Simulation summary

In experiments on SiO2 (quartz, P3121), the band gap is 9.0 eV (approximate). According to HSE06, silicon(IV) oxide [Ia-3d] has a calculated band gap of 7.6 eV.